crystal & symmetry & case & theory & remark & relative energy E_rel (reference: R-3m structure) [meV atom⁻¹] \\
\hline
4H-germanium carbide & - & input structure: variant 1 in space group P63mc & LDA & - & -100.4 \\
tetragonal HZO & I41/a & - & PBE & - & -36.30 \\
HfZrSe4 & P21/c & - & PBEsol & - & -138.1 \\
4H-silver & - & - & LDA (VWN) & doubtful: it includes the strain energy of another functional's geometry & 0.60 \\
fcc lithium & - & - & WC & doubtful: it includes the strain energy of another functional's geometry & 4.08 \\
ScGaN2 & I41/amd & - & MACE-MPA-0 (machine-learned potential) & - & 25.61 \\
orthorhombic Ni-Fe compound Ni3Fe & Pmmn & - & LDA & doubtful: it includes the strain energy of another functional's geometry & -55.09 \\
tetragonal scandium aluminum nitride (ScAlN2) & I41/amd & - & PBEsol & - & 44.33 \\
AgBiS2 & R-3m & started as P-3m1 & PBEsol+D3(BJ) & doubtful: it includes the strain energy of another functional's geometry & 0.27 \\
hexagonal antimony & P63/mmc & - & r2SCAN+D3(BJ) & doubtful: it includes the strain energy of another functional's geometry & 321.9 \\
hexagonal yttrium monochloride & P63mc & - & rev-vdW-DF2 & - & 126.4 \\
orthorhombic magnesium zinc oxide (Mg3ZnO4) & Cmmm & - & PBE & doubtful: it includes the strain energy of another functional's geometry & -0.70 \\
wurtzite indium phosphide & P63mc & - & LDA & - & -88.94 \\
HfSnSe4 & Cmmm & - & PET-OMAD-S (machine-learned potential) & - & -19.55 \\
cubic Ni-Fe compound NiFe & Pm-3m & - & r2SCAN & doubtful: it includes the strain energy of another functional's geometry & 48.80 \\
4H-silicon carbide & - & - & rev-vdW-DF2 & - & -751.8 \\